HSE06 gives the complex formed by an Al vacancy defect and Zn replacing Al (v_Al–Zn_Al) in wurtzite AlN (P6₃mc, #186) (charge 0, spin 1, about Cs symmetry, nucleus: Al with 4 N at 1.87 to 1.88 Å, 5.11 Å from the atom with the most spin, mean of 2 alike) (remark: the ground state is unsure; may be spin-contaminated; the isotropic part lacks core polarization) a ²⁷Al isotropic hyperfine coupling constant of -14.6 MHz and a ²⁷Al anisotropic hyperfine constant b (A∥ = a + 2b) of 0.67 MHz.

DD-PBE0 on HSE06 geometries predicts that Ag on Al's site in α-Al2O3 (R-3c) (charge -1, spin 1/2, about C1 symmetry, nucleus: Al with 6 O at 1.82 to 2.01 Å, 2.83 Å from the atom with the most spin) (remark: the isotropic part lacks core polarization) has a ²⁷Al isotropic hyperfine coupling constant of -5.21 MHz and a ²⁷Al anisotropic hyperfine constant b (A∥ = a + 2b) of 0.53 MHz.